crystal, case, method, remark, result
oxygen interstitial near the heterointerface of an amorphous SiO2 film on amorphous InGaZnO4, "distance to interface 1 = 3.7 Å, in a-InGaZnO4, CN(O) = 1 at q = +2, CN(Ga) = 2 and CN(In) = 1 at q = -2", DFT-r2SCAN, one site in one model; one charge is only metastable; the glass itself may hold the carrier; includes a wider rearrangement of the stack; the defect moves or rebonds away from this site; not converged with the cell's size; its depth differs with its charge; the same calculation in HSE06 missed its lab check, Fermi level above the amorphous InGaZnO4 VBM at which charge states +2 and 0 have equal formation energy -0.10 eV
interstitial O near the interface of amorphous HfO2 on amorphous InGaZnO4, "0.7 Å into the amorphous InGaZnO4 from interface 1, bonded to 1 In + 1 O at charge +1, bonded to 1 Ga + 1 In + 1 Zn at charge -2", DFT-r2SCAN, one site in one model; a metastable level in HSE06; the glass itself may hold the carrier; includes a wider rearrangement of the stack; the defect moves or rebonds away from this site; not converged with the cell's size; its depth differs with its charge; the same calculation in HSE06 missed its lab check, Fermi level above the amorphous InGaZnO4 VBM at which charge states -1 and -2 have equal formation energy 1.21 eV
N_O defect near the interface between amorphous Al2O3 and the amorphous InGaZnO4 beneath it, "2.5 Å deep in a-InGaZnO4, measured from interface 1", TASK, one site in one model; includes a wider rearrangement of the stack; the same calculation in HSE06 missed its lab check, Fermi level above the amorphous InGaZnO4 VBM at which charge states +5 and -1 have equal formation energy 1.09 eV